Simulation summary

When Li2CdUCl8 (space group P2/m) is calculated with hybrid DFT (HSE06), the computed bandgap energy is 3.15 eV.
When CaLa2Ir (space group R3m) is calculated with DFT (r2SCAN), the magnetization M is 0.00 μB/atom.
We ran DFT (r2SCAN) on Mg2TiAu3 (space group P4/mmm) and found that its largest sphere-integrated spin magnetic moment is 0.80 μ_B.
We ran DFT (r2SCAN) on Sr8AuGa2 (space group Cm) and found that its plasma energy is 1.35 eV, its √⟨v_F²⟩ is 2.26 ×10⁵ m/s, its λ × ρ_0 is 67.3 ×10⁻¹⁶ Ω m², its minimum unscreened plasma frequency is 1.24 eV, its ħω_p (max) is 1.44 eV and its resistivity scaling figure of merit ρλ for the best axis is 58.4 ×10⁻¹⁶ Ω m².
We ran r2SCAN+rVV10 on NH4C2HO4 (space group P2_1/c) and found that its shortest H–N distance is 1.02 angstrom, its shortest H–O distance is 1.03 angstrom and its shortest C–O distance is 1.22 angstrom.
When C11H9F2N5OS (space group P-1) is calculated with r2SCAN+rVV10, the absolute value of eQV_zz/h at the sulfur nucleus is 33.9 MHz and the highest S NQR frequency is 18.5 MHz.
We ran DFT (r2SCAN) on YRuSi2 (space group Pnma) and found that its unscreened plasma energy of the conduction electrons is 2.72 eV, its unscreened plasma energy (minimum over polarisation directions) is 1.94 eV, its position of the lowest plasmon resonance is 18.24 eV, its LSPR quality factor −ε′/ε″ (λ = 633 nm) is 0.01, its solar-weighted absorptance of an optically thick sample is 46 % and its visible light transmittance of a 10 nm film is 31 %.
When SrZnAsF (space group P4/nmm) is calculated with DFT (r2SCAN), the 2p-projected electron count per F site in the occupied bands is 5.8 and the F 2p-band center vs. VBM (occupied states) is -6.11 eV.
When the Mössbauer hyperfine parameters of 119Sn in SrMgRhSn2 (space group P4/nmm) is calculated with DFT (r2SCAN), the average isomer shift relative to CaSnO3 or SnO2 is 1.82 mm/s.
When Sr2Au2Ge (space group C2/m) is calculated with DFT (r2SCAN), the average net Bader charge per Sr atom is 1.42 e, the average net Bader charge per Au atom is -1.12 e and the average net Bader charge per Ge atom is -0.59 e.
When Ti3NiAl3Si2 (space group P-62m) is calculated with DFT (r2SCAN), the volume magnetization μ_0M is 0.14 T and the spin polarization at the Fermi level is -9 %.
When CdGa4As4S (space group R3m) is calculated with r2SCAN shifted to the HSE06 gap, the RI at 589 nm (polarization ⊥ c) is 3.53 and the index of refraction for c-polarized light (589 nm) is 3.49.
We ran r2SCAN+U on EuFe2Br8 (space group C2/m) and found that its mean Eu spin magnetic moment including the spin polarization it induces is 6.91 μ_B and its mean Fe spin magnetic moment including the spin polarization it induces is 4.94 μ_B.
We ran r2SCAN+rVV10 on C12H14N4O8P2 (space group P-1) and found that its 2p-projected electron count per O site in the occupied bands is 5.0, its O 2p-band center vs. VBM (occupied states) is -2.64 eV, its 2p-projected electron count per N site in the occupied bands is 3.5 and its N 2p-band center vs. VBM (occupied states) is -3.47 eV.
We ran DFT (r2SCAN) on Sr3CrN3 (space group P63/m) (remark: metallic, and in good metals electrons carry most of the heat) and found that its ratio of bulk modulus to shear modulus is 1.59, its speed of longitudinal sound waves is 4.75 km s⁻¹, its transverse acoustic velocity is 2.77 km s⁻¹, its average sound velocity is 3.08 km s⁻¹, its θ_Debye is 340 K and its minimum lattice thermal conductivity is 0.79 W/(m·K).
We ran r2SCAN+U on YFeTeO6 (space group P-31c) and found that its modulus of rigidity is 74.4 GPa, its modulus of elasticity is 193 GPa, its lateral contraction ratio ν is 0.29, its crystallographic density D_x is 5.46 g/cm^3, its hydrostatic bulk modulus is 151 GPa and its universal elastic anisotropy index is 0.53.
When K2Hg3Br8 (space group C2/m) is calculated with r2SCAN+rVV10, the m_e* (DOS) is 0.53 m₀, the conduction band effective density of states N_c at room temperature is 9.8e+18 cm⁻³, the splitting between the lowest and second-lowest conduction bands is 0.74 eV, the effective hole mass is 1.8 m₀, the m_dh* is 2.1 m₀ and the effective valence band density of states (300 K) is 7.9e+19 cm⁻³.
When Ra2CdOsO6 (space group Fm-3m) is calculated with DFT (r2SCAN), the magnitude of m_s(Os) with SOC is 0.83 μ_B.
When Sr3Pd7Zn2 (space group R-3m) is calculated with DFT (r2SCAN), the 4d-projected electron count per Pd site in the occupied bands is 9.6, the mean energy of the filled palladium 4d states measured from the Fermi level is -2.77 eV, the 3d-projected electron count per Zn site in the occupied bands is 10 and the mean energy of the filled zinc 3d states measured from the Fermi level is -7.35 eV.
When ordered Hg0.2Cd0.8Se (space group R3m) is calculated with r2SCAN+rVV10, the average net Bader charge per Hg atom is 0.43 e, the average net Bader charge per Cd atom is 0.81 e and the average net Bader charge per Se atom is -0.74 e.
When Ba6Bi3O2 (space group I4/mmm) is calculated with r2SCAN+rVV10, the C11 is 46.7 GPa, the C12 is 34.0 GPa, the C13 is 22.1 GPa, the C33 is 60.5 GPa, the C44 is 12.6 GPa and the C66 is 26.4 GPa.
When CsLiPuCl5 (space group C2/c) is calculated with r2SCAN+U, the V_zz(Cs) is 7.89 ×10²¹ V/m², the η of the EFG at Cs is 0.04, the absolute value of eQV_zz/h at the cesium nucleus is 0.655 MHz, the highest Cs NQR frequency is 0.140 MHz, the V_zz(Li) is -0.023 ×10²¹ V/m² and the η of the EFG at Li is 0.82.
We ran DFT (r2SCAN) on Mn3Pd4Ga (space group I4/mmm) and found that its real part of the relative permittivity at 633 nm is 0.12 and its Im(ε) at 633 nm is 23.
When Nb3Ru4Zn (space group I4/mmm) is calculated with DFT (r2SCAN), the V_zz(Ru) is 1.56 ×10²¹ V/m², the η of the EFG at Ru is 0.25, the absolute value of eQV_zz/h at the ruthenium nucleus is 17.3 MHz, the highest Ru NQR frequency is 5.13 MHz, the V_zz(Zn) is -0.13 ×10²¹ V/m² and the η of the EFG at Zn is 0.00.